Computed values

| crystal | symmetry | case | method | result |
|---|---|---|---|---|
| SrLa2SnO6 | R3, no. 146 | at 4 GPa | r2SCAN | lowest optical phonon at the zone centre (negative if imaginary) 97.39 cm⁻¹; mean electronic relative permittivity 4.067; long-wavelength refractive index (mean over directions) 2.017; birefringence (extraordinary less ordinary index) -0.077 |
| LaLuS2 | P4/mmm, no. 123 | - | PBEsol | lowest optical phonon at the zone centre (negative if imaginary) 78.22 cm⁻¹; resistivity from phonons at 300 K (in the basal plane) 24.55 μΩ cm; resistivity from phonons at 300 K (along c) 22.45 μΩ cm; electron-phonon coupling constant λ 0.685; electrons' mean free path at 300 K 4.697 nm |
| LaAgZnSb2 | P3m1 | - | PET-MAD-S 1.6 (machine-learned potential) | lowest optical phonon at the zone centre (negative if imaginary) 49.35 cm⁻¹ |
| Sc3Al2N5 | R-3m | +3% biaxial strain in the (0001) plane, other dimensions held | HSE06 | lowest optical phonon at the zone centre (negative if imaginary) 114.1 cm⁻¹ |